DFT results

We ran r²SCAN+rVV10 on La$_4$SbP$_2$Se (P2/m) and found that its volume is 29 Å³ per atom.
We ran GW (G0W0@r²SCAN) on Cd4Al6MoO16 (I-43m) and found that its calculated least direct gap is 5.74 eV, its quasiparticle weight at valence top is 0.76, its quasiparticle weight at conduction bottom is 0.85, its calculated band gap with spin-orbit coupling is 5.58 eV and its calculated least direct gap with spin-orbit coupling is 5.73 eV.
When Na$_3$Tl$_3$HgCl$_8$ (R-3m) is calculated with r²SCAN+SOC, the r2SCAN gap with the coupling is 2.85 eV.
When RhIrO$_4$ (Cmmm) is calculated with r²SCAN, the colour CIELAB (L*) is 55, the colour CIELAB (a*) is 7, the colour CIELAB (b*) is -9 and the colour CIELAB (C*) is 11.
We ran r²SCAN+rVV10 on Rb$_2$BeVS$_4$ (Fddd) and found that its nearest neighbours (Be–S) is 2.13 Å, its nearest neighbours (V–S) is 2.20 Å and its nearest neighbours (Rb–S) is 3.40 Å.
When HfZrPd$_2$Cu$_2$Ga$_2$ (P-4m2) is calculated with r²SCAN, the colour CIELAB (L*) is 73, the colour CIELAB (a*) is 5, the colour CIELAB (b*) is 4 and the colour CIELAB (C*) is 6.
We ran r²SCAN on LaSc2Zn (P4/mmm) and found that its mean Bader basin volume (La) is 34.7 Å³, its mean Bader basin volume (Sc) is 17.0 Å³ and its mean Bader basin volume (Zn) is 28.9 Å³.
When the Mössbauer hyperfine parameters of 99Ru in Tb$_3$Ru$_4$Si$_{12}$ (Cmce) is calculated with r²SCAN, the mean isomer shift against Ru metal is -0.28 mm/s.